Crystal  Case  Functional  Remark  Result
an isolated pair of neutral C and Au atoms  lowest electronic state found, relative to the separate atoms  scalar-relativistic r²SCAN  not checked against measurements  interaction energy (0.2 Å apart) 7471.1 eV; interaction energy (0.25 Å apart) 4609.4 eV; interaction energy (0.3 Å apart) 3019.1 eV; interaction energy (0.35 Å apart) 2037.4 eV; interaction energy (0.4 Å apart) 1416.8 eV; interaction energy (0.45 Å apart) 1015.7 eV
a-In-Ga-O (cation ratio In:Ga = 3:1)  Ga atom (bonded to 5 O; 3.83 Å from the defect) at an O vacancy (charge 0; the missing O was bonded to 3 In and 1 Ga; nearest metals Ga at 1.6 Å, In at 1.9 Å, In at 2.4 Å, In at 2.5 Å and In at 3.7 Å)  LAK on r²SCAN geometries  such values missed their lab check; a learned potential made the glass  quadrupole coupling C_Q of ⁷¹Ga 13.7 MHz
(001) superlattice composed of the perovskites SrTiO$_3$ and BaZrO$_3$  3 and 1 cation planes in turn, stress-free, space group Pc  HSE06 on r²SCAN+rVV10 geometries  not checked against measurements  calculated band gap 3.9 eV
gaseous As(vinyl)  name: vinylarsenic  B2GP-PLYP-D3(BJ)//ωB97X-D3(BJ)  not checked against measurements  vertical ionization energy 8.23 eV; adiabatic ionization energy 8.18 eV; vertical electron affinity 0.94 eV; adiabatic electron affinity 1.03 eV; anion vertical detachment energy 1.04 eV